Computed values

PBEsol+D3(BJ) predicts that InGaAlTe3 (space group Cm) (remark: doubtful: it includes the strain energy of another functional's geometry) has an energy of mixing from Ga2AlTe3 and In2AlTe3 in the C2/m structure of 7.211 meV/atom.